DFT results

When GeO2 [Pa-3] (temperature: 300, bands: hse06, carriers: electrons, doping: 19) is calculated with derived from HSE06 and from r2SCAN's bands fitted to HSE06's (with spin-orbit coupling), the theoretical electronic band gap Eg with SOC included is 3.05 eV. Measurements on GeO2 (amorphous) find an optical gap of 5.6 eV (absorption edge, fused glass).
We ran r2SCAN, for the best-conducting or the mean polarisation on Zr₂SiAsSe₂ [#115] (remark: above a zero of ε1 at 1.20 eV that is too damped to count) and found that its lowest plasmon energy for the most conductive or the average polarisation is 19.67 eV.
We ran r2SCAN+U on V₂O₅ (vanadia) [#85] and found that its static k value is 28.9. In the lab, V2O5 (Pmmn) shows a static permittivity of 13.8.
When Bi₄Co₄Zr₃Sc₂CaTe₂ [#156] (temperature: 300) is calculated with Boltzmann equation in PET-MAD, on a structure that the potential relaxed and DFT didn't, the off-diagonal share of the lattice thermal conductivity at room temperature in an MLIP-based BTE calculation is 4.86 %, the relative weight of the four-phonon channel in the scattering of phonons that carry heat, from MLIP-based Boltzmann transport at room temperature is 4.9 %, the phonon mean free path at which the normalized cumulative κL reaches 0.5 (BTE with an MLFF, T = 300 K) is 39.3 nm, the a-axis lattice thermal conductivity at room temperature (BTE, machine-learned potential) is 5.61 W/(m·K), the lattice contribution to the thermal conductivity along b at room temperature (Boltzmann transport, ML interatomic potential) is 5.61 W/(m·K) and the lattice thermal conductivity along the c axis at room temperature (BTE, MLIP) is 3.26 W/(m·K).
When the (001) surface plane of Hf₃N₄ (trihafnium tetranitride) [#63] is calculated with DFT (r2SCAN), the E_surf is 1.53 J m-2.
We ran Meep, on r2SCAN on Mo₂NbTa₃C₂N₄ [#156] (gap: HSE06) and found that its mask's best-focus shift between two pitches is 4.7 nm and its contrast of the reticle's dense line/space pattern is 96.3 %.
When Zn₄MgO₅ [#82] is calculated with DFT (r2SCAN), the D_calc is 5.15 g/cc, the energy above the convex hull of competing phases is 31 meV/atom and the cohesive energy (E_coh) is 4.05 eV/atom.
We ran DFT (r2SCAN) on Al₆Pt₂Pd [#164] and found that its theoretical band gap is 0.00 eV.
We ran hybrid DFT (HSE06) on Be₄PtMg [#216] and found that its theoretical smallest direct band-gap energy Eg,dir is 1.02 eV.
We ran r2SCAN, intrinsic part, bands filled at 300 K on Nb₃O [#167] and found that its collinear spin Hall conductivity from r2SCAN with spins parallel to the spin current is 58 ħ/e S/cm and its r2SCAN SHC is -439 ħ/e S/cm.
When B₄As₃P [#121] is calculated with DFT (r2SCAN), the G-modulus is 145 GPa and the E-modulus is 328 GPa.
When Ta₂Zr₃Si₃O [#193] is calculated with DFT (r2SCAN), the D_calc is 8.68 g/cc, the energy above the convex hull of competing phases is -4 meV/atom and the density of states at the Fermi energy is 0.35 per eV per atom.
When Li10Pd2Au3 [P6/mmm] is calculated with DFT (r2SCAN), the V/N is 14.4 Å³ per atom.
We ran DFT (r2SCAN) on the (110) surface of NdCrB4 [Pbam] and found that its E_surf is 2.52 J m-2.
We ran r2SCAN, for one domain at 0 K on TaMg₂N₃ [#36] and found that its magnitude of the longitudinal piezoelectric coefficient d33 along c is 24.9 pC/N.
When Pb₃TmPr₄Ge [#36] is calculated with DFT (r2SCAN), the energy above the convex hull of competing phases is 34 meV/atom and the density of states at the Fermi energy is 0.44 per eV per atom.